Simulation summary

Ir6MoV [P-6m2], neutral oxygen in an interstitial position, 24-atom simulation cell, with respect to the elemental phases by HSE06 (remark: doubtful: it includes the strain energy of another functional's geometry) -> defect formation energy 1.80 eV
In5GaP3As3 [Pmm2] by PBEsol -> calculated occupied-unoccupied gap 0.088 eV
Co2RhHf3 [Cmmm] by optPBE-vdW (remark: doubtful: it includes the strain energy of another functional's geometry) -> formation enthalpy -0.55 eV per atom
ordered Cs0.2Rb0.8I [R-3m], (11-20) facet, film thickness 10.4 Å by HSE06 -> mean nearest-neighbour (NN) spacing 3.631 Å, z_max − z_min of the slab's atomic positions 8.067 Å, smallest interatomic separation 3.593 Å